Calculated properties

## orthorhombic Y₃TaO₇ (100) covered by TiO₂ (101) [I4₁/amd]
r2SCAN+rVV10 with HSE06 band edges results
valence band step from Y₃TaO₇ to TiO₂: -0.635 eV
conduction band step from Y₃TaO₇ to TiO₂: -2.11 eV

## cubic Ta (110) on a cubic ScPt₃ (100) substrate, lattice match 2
r2SCAN+rVV10 results
ideal work of separation (W_sep): 6.05 J/m^2
d_min (film–substrate): 2.60 Å
Φ(Ta) − Φ(ScPt₃): -0.383 eV